- Al$_{8}$AsP$_{7}$ (P2/m, monoclinic): r²SCAN theoretical density 2.52 g/cm³, cohesive energy of the solid 4.15 eV per atom
- Cd6Si2As5Cl5 (C2): r²SCAN theoretical density 4.62 g/cm³, formation energy with respect to competing phases 26 meV per atom, cohesive energy of the solid 2.70 eV per atom
- LaCa$_{3}$H$_{9}$ (P$\bar{3}$m1, trigonal): r²SCAN theoretical density 2.72 g/cm³, cohesive energy of the solid 3.04 eV per atom
- GaBa$_{3}$N$_{3}$ (P6$_{3}$/m, hexagonal): r²SCAN theoretical density 5.43 g/cm³, formation energy with respect to competing phases -10 meV per atom, cohesive energy of the solid 4.03 eV per atom
- Ba$_{4}$KSiS$_{4}$ (Pban, orthorhombic): r²SCAN theoretical density 3.77 g/cm³, formation energy with respect to competing phases 26 meV per atom, cohesive energy of the solid 4.48 eV per atom
- In$_{2}$SbTe (R3m, rhombohedral): r²SCAN+rVV10 theoretical density 5.72 g/cm³, formation energy with respect to competing phases 68 meV per atom, cohesive energy of the solid 2.90 eV per atom
- LaNaSiO$_{4}$ (P2$_{1}$/c, monoclinic), non-spin-polarized: r²SCAN theoretical density 4.59 g/cm³, cohesive energy of the solid 6.16 eV per atom
- argutite (germanium dioxide): r²SCAN+rVV10 theoretical density 6.26 g/cm³, formation energy with respect to competing phases -526 meV per atom, cohesive energy of the solid 5.16 eV per atom [experiment: density = 6.239 g/cm³ (α, tetragonal, 293 K), cohesive energy = 340.9 kcal/mol (rutile)]
- InTaO3 (C2/c), no spin: r²SCAN theoretical density 7.67 g/cm³, cohesive energy of the solid 6.22 eV per atom
- SnHf$_{3}$O$_{8}$ (P2, monoclinic): r²SCAN theoretical density 8.91 g/cm³, formation energy with respect to competing phases 37 meV per atom, cohesive energy of the solid 7.05 eV per atom
- Ga$_{2}$BeTe$_{4}$ (I$\bar{4}$, tetragonal): r²SCAN+rVV10 theoretical density 5.52 g/cm³, formation energy with respect to competing phases -8 meV per atom, cohesive energy of the solid 3.26 eV per atom
- Zn$_{3}$BeMg$_{2}$P$_{4}$ (P$\bar{3}$m1, trigonal): r²SCAN theoretical density 3.79 g/cm³, formation energy with respect to competing phases 22 meV per atom, cohesive energy of the solid 3.00 eV per atom
- CsZr2N3 (I4/mmm): r²SCAN theoretical density 5.98 g/cm³, formation energy with respect to competing phases 22 meV per atom, cohesive energy of the solid 5.81 eV per atom
- cesium aluminum tungstate (Cmcm, orthorhombic): r²SCAN theoretical density 6.12 g/cm³, formation energy with respect to competing phases 54 meV per atom, cohesive energy of the solid 6.11 eV per atom
- CuAl3P2Se2 (P-4m2): r²SCAN theoretical density 3.59 g/cm³, formation energy with respect to competing phases 6 meV per atom, cohesive energy of the solid 4.06 eV per atom
- CaCu5V2O12 (C2): r²SCAN theoretical density 5.58 g/cm³, formation energy with respect to competing phases 80 meV per atom, cohesive energy of the solid 4.83 eV per atom, DOS at the Fermi level 0.19 per eV per atom